First-principles data

compound & space group & functional & calculated minimum direct band gap [eV] \\
\hline
Sn3AsO4F3 & R3 & GGA-PBEsol & 3.249 \\